DFT results

Calculations on a neutral vacancy on the hydrogen sublattice in Rb₂InGaH₄ (space group Pmma, orthorhombic) with DFT-r2SCAN yield a neutral vacancy formation energy E_f for the highest-electronegativity element of 0.82 eV and a total magnetic moment difference (cell with one vacancy minus perfect cell) of 0.00 μB.